r2SCAN+U run on GaCr(BO3)2 (#148), calculated at 600 K finished: frequency below which heat is carried in 100 nm grains (50%) = 141 cm-1, frequency below which heat is carried in 100 nm grains (90%) = 339 cm-1
DFT (r2SCAN) run on keithconnite (Pd20Te7) finished: rms displacement at 298 K (Pd, c) = 0.124 Å, rms displacement at 298 K (Pd, perpendicular to c) = 0.120 Å, rms displacement at 298 K (Te, c) = 0.094 Å, rms displacement at 298 K (Te, perpendicular to c) = 0.100 Å